[PBEsol] migration of B interstitials along the (101) twin boundary in TiSi2 with the C54 structure, taking a as the shortest and c as the longest cell axis (remark: not checked against measurements): segregation energy referenced to the identical defect in bulk TiSi2 (negative values favor segregation) = 0.20 eV